HISS run on oxygen-vacancy–nitrogen complex near the interface of an amorphous SiO₂ film on amorphous InGaZnO₄, 5.6 Å into the amorphous SiO2 from interface 1 (remark: one site in one model; a metastable level in HSE06; the passivant doesn't stay bonded at the defect; includes a wider rearrangement of the stack; an unsure charge correction; its depth differs with its charge; the same calculation in HSE06 missed its lab check) finished: (+5/+4) charge transition level above the a-InGaZnO₄ VBM = 0.70 eV